Calculated properties

With HISS, we obtain for the Au_Hf defect in HZO in Pc, #7 (net spin 1 μB at charge -2 and 0 μB at charge -3) (remark: it has rearranged away from the named sites; this method missed its lab check) an ε(2-/3-) − E_v of 4.05 eV and an E_c − ε(2-/3-) of 2.44 eV.
With HSE06, we obtain for Sn_Si–S_O in α-quartz silicon dioxide (net spin 1 μB at charge +3 and 0 μB at charge +2, in a metastable form at charge +3) (remark: it has rearranged away from the named sites; one charge is never the lowest (negative U); an unsure charge correction) an ε(3+/2+) − E_v of 0.16 eV and an E_c − ε(3+/2+) of 7.66 eV.
Calculations on the Cd_Al defect in luzonite Ga3AlAs4 in P-43m, #215 (an ordered alloy) with DD-RSH-CAM (remark: may be too deep; this method missed its lab check) yield an ε(0/-) − E_v of 0.30 eV and an E_c − ε(0/-) of 1.59 eV.
With DD-r2SCAN, we obtain for F on O's site next to Zr on Al's site in alpha-Al2O3 in R-3c (in its lowest form at each charge) (remark: the spin is unsure; not checked against measurements) an ε(0/-) − E_v of 7.90 eV, a ∂(ε(0/-1) − E_VBM)/∂P of -2 meV/GPa and a ∂(E_CBM − ε(0/-1))/∂P of 52 meV/GPa.
Calculations on P_N–Fe_Ga in wurtzite gallium(III) nitride in P63mc, #186 (in its lowest form at each charge) with DD-r2SCAN (remark: not checked against measurements) yield an ε(+/0) − E_v of 1.12 eV, a ∂(ε(+1/0) − E_VBM)/∂P of 9 meV/GPa and a ∂(E_CBM − ε(+1/0))/∂P of 28 meV/GPa.
Calculations on Mn_i in amorphous InGaZnO4 (mean over cells' lowest sites) with PBEsol on r2SCAN geometries (remark: not checked against measurements; a learned potential made the glass) yield an ε(4+/3+) − E_v of 0.54 eV.
Calculations on the Re_Mg defect in MgZnO2 in Pmc21, #26 (an ordered alloy) with r2SCAN with HSE06 band edges (remark: spin-orbit coupling matters here, and is left out; less sure for a partly filled d or f shell; an unsure finite-size correction; the host's gap may be too narrow) yield an ε(4+/3+) − E_v of 0.67 eV, an E_c − ε(4+/3+) of 3.20 eV, an ε(3+/2+) − E_v of 2.01 eV and an E_c − ε(3+/2+) of 1.85 eV.
Calculations on the Si_S defect in Zn4SeS3 in P-43m, #215 (an ordered alloy) with r2SCAN with HSE06 band edges (remark: a charge may not be stable; the host's gap may be too narrow) yield an ε(2+/+) − E_v of 0.54 eV, an E_c − ε(2+/+) of 2.49 eV, an ε(+/0) − E_v of 0.71 eV and an E_c − ε(+/0) of 2.32 eV.
With r2SCAN+rVV10 on r2SCAN geometries, we obtain for Mo_i in amorphous ZrO2 (mean over cells' lowest sites) (remark: not checked against measurements; a learned potential made the glass; charge or spin leaves the guest in some cells) an ε(3+/2+) − E_v of 3.04 eV.
Calculations on a vanadium dopant on a Mg site in rock-salt magnesia (in its lowest form at each charge) with HSE06 (remark: not checked against measurements) yield an ε(2+/+) − E_v of 1.81 eV, a ∂(ε(+2/+1) − E_VBM)/∂P of -9 meV/GPa and a ∂(E_CBM − ε(+2/+1))/∂P of 73 meV/GPa.
With r2SCAN with HSE06 band edges, we obtain for a vanadium dopant on a Te site in paratellurite (tellurium dioxide) (remark: less sure for a partly filled d or f shell; a charge may not be stable; the host's gap may be too narrow; this method missed its lab check) an ε(-/2-) − E_v of 3.12 eV, an E_c − ε(-/2-) of 1.04 eV, an ε(2-/3-) − E_v of 3.19 eV and an E_c − ε(2-/3-) of 0.98 eV.
With r2SCAN, we obtain for Ni_i in amorphous ZrSiO4 (mean over cells' lowest sites) (remark: not checked against measurements; a learned potential made the glass) an ε(2+/+) − E_v of 2.54 eV and an ε(+/0) − E_v of 3.14 eV.
Calculations on I on S's site in stibnite Sb2S3 in Pnma (on the 4c site with 3 Sb neighbours at a mean 2.63 Å) with HSE06 (remark: this method missed its lab check) yield an ε(+/-) − E_v of 1.40 eV and an E_c − ε(+/-) of 0.44 eV.
With r2SCAN with HSE06 band edges, we obtain for the Fe_i defect in InAlP2 in P-4m2, #115 (remark: a lower state may be missing; less sure for a partly filled d or f shell; a charge may not be stable; an unsure finite-size correction) an ε(3+/2+) − E_v of 0.00 eV and an E_c − ε(3+/2+) of 2.27 eV.
With DD-RSH-CAM, we obtain for the Re_Si defect in zirconium orthosilicate in I41/amd, #141 (remark: spin-orbit coupling matters here, and is left out; less sure for a partly filled d or f shell) an ε(3+/2+) − E_v of 2.34 eV, an E_c − ε(3+/2+) of 5.65 eV, an ε(2+/+) − E_v of 3.11 eV, an E_c − ε(2+/+) of 4.89 eV, an ε(+/0) − E_v of 4.49 eV and an E_c − ε(+/0) of 3.51 eV.
Calculations on Bi on Si's site in Si2N2O in Cmc21 (net spin 0 μB at charge +1 and 1 μB at charge 0) with HISS (remark: this method missed its lab check) yield an ε(+/0) − E_v of 2.49 eV and an E_c − ε(+/0) of 4.94 eV.
Calculations on Ca on La's site next to Hf on Al's site in rhombohedral LaAlO3 in R-3c (in its lowest form at each charge) with DD-r2SCAN (remark: not checked against measurements) yield an ε(+/0) − E_v of 0.59 eV.
With HSE06, we obtain for the Si_i defect in β-silicon carbide (net spin 0 μB at charge +4 and 1 μB at charge +3) (remark: depends on the cell's size) an ε(4+/3+) − E_v of 1.44 eV and an E_c − ε(4+/3+) of 0.79 eV.
With DD-r2SCAN, we obtain for C on B's site next to Mg on B's site in BN in F-43m (in its lowest form at each charge) (remark: not checked against measurements) an ε(+/0) − E_v of 0.42 eV, a ∂(ε(+1/0) − E_VBM)/∂P of 0 meV/GPa and a ∂(E_CBM − ε(+1/0))/∂P of 4 meV/GPa.
With HSE06, we obtain for V_O–La_Hf in monoclinic hafnia in P21/c, #14 (in its lowest form at each charge) (remark: not checked against measurements) an ε(0/-) − E_v of 4.60 eV, a ∂(ε(0/-1) − E_VBM)/∂P of 10 meV/GPa and a ∂(E_CBM − ε(0/-1))/∂P of -9 meV/GPa.
Calculations on H_i–Ti_Si in β-silicon nitride in P63/m, #176 (net spin 1 μB at charge 0 and 0 μB at charge -1, in a metastable form at charge -1) with HSE06 (remark: a lower electronic state was found) yield an ε(0/-) − E_v of 4.94 eV and an E_c − ε(0/-) of 0.82 eV.
With DD-RSH-CAM, we obtain for Si on Mg's site in MgZn7Se8 in F-43m (an ordered alloy) an ε(2+/0) − E_v of 2.25 eV and an E_c − ε(2+/0) of 0.95 eV.
Calculations on Ir on Cd's site in wurtzite CdSe in P63mc with DD-RSH-CAM (remark: spin-orbit coupling matters here, and is left out; less sure for a partly filled d or f shell) yield an ε(+/0) − E_v of 0.72 eV and an E_c − ε(+/0) of 1.39 eV.
Calculations on the Au_Si defect in hafnium orthosilicate in I41/amd, #141 with HSE06 (remark: spin-orbit coupling matters here, and is left out; less sure for a partly filled d or f shell; the host's gap may be too narrow) yield an ε(2-/3-) − E_v of 4.35 eV and an E_c − ε(2-/3-) of 2.90 eV.